{"compound": "Cd3HgSb4As3P", "space_group": "#160", "method": "HISS", "N(E) within ~0.4 eV of E_F [states/eV per atom]": 0.328, "energy of mixing ΔE_mix (reference states: Cd3HgSb4As4 and Cd3HgSb4P4, both in space group R3m) [meV atom⁻¹]": 3.592}